Computed values

According to DFT-r2SCAN, half-Heusler FeSbTa has a density of 11.52 g/cm³, an energy above competing phases of -55 meV/atom and a cohesive energy of 5.24 eV/atom.